Q: What does PBEsol give for a neutral calcium monovacancy in Ca2Pt4Al3Si (space group #115) (30 atoms per supercell, pure elements as reference)?
A: The formation energy is 3.4 eV.

Task: estimate the PBEsol result for a palladium substitutional (site 2 of 2) in 4H-germanium (site fraction 1/32) (remark: doubtful).
Answer: substitution energy 0.4 eV

Q: What does PBEsol give for K4As3PH4 (space group #1)?
A: The mean distance from As to its nearest neighbour is 1.570 Å.

Q: What does r2SCAN give for the (100) surface of LuBiO3 (space group Pnma) (12.2 Å film)?
A: The calculated band gap is 2.7 eV.

Q: What does r2SCAN give for Ag19PdCu12 (space group R3m)?
A: The lattice constant a is 5.614 Å and the lattice constant c is 53.31 Å.

Task: estimate the PET-MAD-S 1.6 (machine-learned potential) result for WTiSiGe3 (space group #5).
Answer: shear modulus (Hill average) 105.3 GPa, Young's modulus (Hill average) 256.9 GPa, Poisson's ratio (Hill average) 0.220, longitudinal speed of sound in a polycrystal 5.741 km/s, transverse speed of sound in a polycrystal 3.439 km/s and elastic Debye temperature 460.9 K

Task: estimate the HSE06 result for La substituting for Ti (14-fold site) in Ti (space group P6/mmm) (5.56% La).
Answer: density of states within about 0.4 eV of the Fermi level 0.697 states/eV per atom

Q: What does r2SCAN give for a vanadium dopant on a palladium site in FeSi-type PdAl (with 12.5% vanadium)?
A: The density of states within about 0.4 eV of the Fermi level is 0.296 states/eV per atom, the spin polarisation near the Fermi level is 17.01 %, the net spin moment of the cell is 3.591 μB and the largest spin moment on one atom is 2.587 μB.

Q: What does PBEsol give for the cobalt sulfarsenide(0 1 0) surface (space group #31) (13.6 Å thick film)?
A: The work function is 4.6 eV.

Task: estimate the r2SCAN+SOC result for the BaMg3Ga2(1 1 0) surface (space group #12) (8.8 Å thick film).
Answer: calculated band gap 0.0 eV

Task: estimate the MACE-MPA-0 (machine-learned potential) result for a neutral boron-on-selenium antisite defect (5-fold site) in Hf3BSe3 (space group #11) (28 atoms per supercell, pure elements as reference).
Answer: formation energy 3.8 eV

Task: estimate the PET-OMat-S (machine-learned potential) result for FeCo4Pd3Pt2 (space group Pmmm).
Answer: volume 13 Å³ per atom